Simulation summary

Compound	Symmetry	System	Method	Remark	Result
epsilon-O	C2/m	at 6 GPa	vdW-DF2	-	calculated minimum direct band gap 0.629 eV
Ca5Bi2OSe	P4/mmm	-	DFT-r2SCAN	-	directionally averaged hole effective mass (harmonic mean) 0.216 m_0; modulus of rigidity (Hill average) 33.41 GPa; VRH Young's modulus 81.74 GPa; stiffness matrix element C11 99.06 GPa; stiffness matrix element C12 22.98 GPa
tetragonal Mn2PdAl3	P4/mmm	spins alternating (100) planes	DFT-r2SCAN	doubtful: it includes the strain energy of another functional's geometry	total energy relative to the ferromagnetically initialized calculation 80.46 meV per Mn atom
monoclinic Ba2Mg6SnSi2	Cm	-	v2-sregTM	-	DOS near EF (about ±0.4 eV) 0.383 states/eV per atom
rhombohedral Sc4PtAu2Ga	R-3m	-	DFT-HSE06	-	DOS near EF (about ±0.2 eV) 0.477 states/eV per atom
monoclinic InNbO4	P2/c	+0.8% uniaxial strain along [100]	DFT-PBEsol	-	calculated minimum direct band gap 3.387 eV
AuPd2CuSn2	P3m1	+1% uniaxial strain along [1-100]	PET-OMat-S (machine-learned potential)	-	atomic volume 17.6 A^3/atom
Cr2CN	Ama2	-	PET-OMat-S (machine-learned potential)	-	highest zone-center phonon frequency of the computed cell 703.3 cm^-1; E − E(P-6m2 ordering) 4.523 meV per atom
orthorhombic Hf2Nb3MoN6	Amm2	-	DFT-HSE06	-	calculated bandgap energy 0.00 eV
rhombohedral CB4Cl6O	R3m	-	TASK	doubtful	directionally averaged hole effective mass (harmonic mean) 6.817 m_0
orthorhombic TaCoRuAl5	Pmm2	-	DFT-r2SCAN	-	density 6.971 g/cm^3; average distance from each atom to its closest neighbor 2.580 Å; unit-cell edge length a 3.094 Å; lattice constant b 4.116 Å; lattice parameter c 8.900 Å; average distance from the Ru site to its 12 nearest neighbors 2.752 Å
tetragonal NiPd2Fe	P4/mmm	-	DFT-PBEsol	-	stiffness matrix element C13 167.4 GPa; stiffness matrix element C33 269.9 GPa; stiffness matrix element C44 117.9 GPa; maximum atom-resolved spin moment 3.141 Bohr magnetons; MCA energy (positive for easy-axis anisotropy) -0.039 meV per atom; Ku -0.478 MJ/m³
hexagonal AuNi2Sn3	P63/mmc	-	DFT (LDA)	-	DOS near EF (about ±0.4 eV) 0.461 states/eV per atom
hexagonal TiCo7	P-6m2	-1.5% biaxial strain in the (0001) plane	SevenNet-0 (machine-learned potential)	-	atomic volume 11.0 A^3/atom
tetragonal Ca7Sb3O2	I4/mmm	-	DFT-HSE06	without LO-TO splitting	highest phonon wavenumber at q = 0 (without LO–TO splitting) 330 cm^-1
orthorhombic Mg4La2AuAg	Amm2	+2.4% biaxial strain in the (010) plane	DFT-PBEsol	-	DOS near EF (about ±0.4 eV) 0.682 states/eV per atom; total energy per atom referenced to zero strain 4.202 meV per atom; mean biaxial stress (tension positive) 1.147 GPa